Calculated properties

| Crystal | Symmetry | Case | Method | Remark | Surface formation energy [J/m2] | measured |
|---|---|---|---|---|---|---|
| Li<sub>3</sub>AgCl<sub>3</sub>Br(100) surface | I4mm, tetragonal | 10.3 Å thick layer | PBEsol | doubtful: it includes the strain energy of another functional's geometry | 0.24 | - |
| WMoN(110) surface | I4<sub>1</sub>md, tetragonal | 4.5 Å thick layer | PBEsol | - | 3.08 | - |
| ordered Cd<sub>0.4</sub>Hg<sub>0.4</sub>Zn<sub>0.2</sub>Te(11-20) surface | R3m, rhombohedral | 4.6 Å thick layer | PET-OMAD-S (machine-learned potential) | - | 0.19 | - |
| ScGaZnO4 | R3m | (11-20) surface, 6.5 Å film | r2SCAN | - | 1.23 | - |
| CrB-type CaSi(001) surface | - | 5.8 Å thick layer | PET-OMAD-S (machine-learned potential) | - | 0.95 | - |
| WCu5 | P6322 | (10-10) surface, 11.7 Å film | PBE | - | 2.02 | - |
| Pt2Si3 | P63/mmc | (0001) surface, 18.1 Å film | PBEsol | - | 1.33 | - |
| β-PbF<sub>2</sub>(111) surface | - | 6.8 Å thick layer | optB88-vdW | - | 0.35 | - |
| rutile SnO2 | P42/mnm | (110) surface, 6.8 Å film | rigid-ion Morse (force field) | - | 1.83 | - |
| CsTlP<sub>2</sub>S<sub>6</sub>(100) surface | Imm2, orthorhombic | 10.6 Å thick layer | PBE | doubtful: it includes the strain energy of another functional's geometry | 0.09 | - |
| InAuNiSn(11-20) surface | P3m1, trigonal | 4.2 Å thick layer | MACE-MPA-0 (machine-learned potential) | - | 0.71 | - |
| LiSbO3 | R-3 | (11-20) surface, 10.4 Å film | SevenNet-l3i5 (machine-learned potential) | - | 1.16 | - |
| CsCl-type FeAl(110) surface | - | 4.0 Å thick layer | LDA | doubtful: it includes the strain energy of another functional's geometry | 2.36 | - |
| Cs<sub>2</sub>NaFeF<sub>6</sub>(110) surface | Fm-3m, cubic | 12.3 Å thick layer | MACE-MPA-0+D3(BJ) (machine-learned potential) | - | 0.56 | - |
| CoPtNi | P3m1 | (11-20) surface, 5.2 Å film | PET-OMat-S (machine-learned potential) | - | 2.26 | - |
| delta-TaNi<sub>3</sub>(100) surface | - | 8.5 Å thick layer | LDA | doubtful: it includes the strain energy of another functional's geometry | 2.70 | - |
| Ge<sub>2</sub>Si<sub>3</sub>C<sub>3</sub>Sn<sub>2</sub>(11-20) surface | R3m, rhombohedral | 3.6 Å thick layer | r2SCAN | doubtful: it includes the strain energy of another functional's geometry | 0.77 | - |
| bcc Fe | Im-3m | (001) surface, 8.4 Å film | PET-OMat-S (machine-learned potential) | - | 2.67 | Fe (Im-3m): mean surface energy = 2.1 J/m² (generally measured just below the melting point) |
| Ni<sub>6</sub>AuCu<sub>2</sub>Sn<sub>3</sub>(10-10) surface | P-3m1, trigonal | 3.6 Å thick layer | MACE-MPA-0 (machine-learned potential) | - | 1.26 | - |
| hexagonal InGaO<sub>3</sub>(10-10) surface | - | 8.6 Å thick layer | PBEsol | - | 1.01 | - |
| Ti<sub>3</sub>CN<sub>2</sub>(010) surface | C2/c, monoclinic | 9.0 Å thick layer | MACE-MPA-0 (machine-learned potential) | - | 3.15 | - |
| Zn<sub>3</sub>STe<sub>2</sub>(100) surface | I-4m2, tetragonal | 4.2 Å thick layer | SevenNet-l3i5 (machine-learned potential) | - | 0.18 | - |
| MgCd2S3 | Pmn21 | (100) surface, 6.1 Å film | PBEsol | - | 0.53 | - |
| alpha-quartz SiO<sub>2</sub>(0001) surface | - | 5.5 Å thick layer | MACE-MPA-0 (machine-learned potential) | - | 2.20 | SiO2 (quartz, P3121): mean surface energy = 0.78 J/m² (powder) |
| Ni<sub>2</sub>InSb(100) surface | Pmn2<sub>1</sub>, orthorhombic | 3.8 Å thick layer | PET-OMat-S (machine-learned potential) | - | 0.78 | - |
| TiS(11-20) surface | P-6m2, hexagonal | 9.6 Å thick layer | MACE-MPA-0 (machine-learned potential) | - | 1.34 | - |
| MoPt2-type VPt<sub>2</sub>(001) surface | - | 12.6 Å thick layer | WC | doubtful: it includes the strain energy of another functional's geometry | 2.62 | - |
| B27 FeB(001) surface | - | 6.0 Å thick layer | PET-OMat-S (machine-learned potential) | - | 2.82 | - |
| TiO2-II | Pbcn | (010) surface, 5.5 Å film | PBEsol | - | 0.97 | TiO2 (rutile, P42/mnm): mean surface energy = 2.2 J/m² (anhydrous surface) |
| FeB-type YNi(010) surface | Pnma, orthorhombic | 6.2 Å thick layer | PBE | - | 1.26 | - |
| delta-Al<sub>3</sub>Ni<sub>2</sub>(0001) surface | - | 19.6 Å thick layer | PET-OMat-S (machine-learned potential) | - | 1.67 | - |
| ordered In<sub>0.5</sub>Ga<sub>0.5</sub>N(010) surface | Pmc2<sub>1</sub>, orthorhombic | 5.8 Å thick layer | PBEsol | - | 1.45 | - |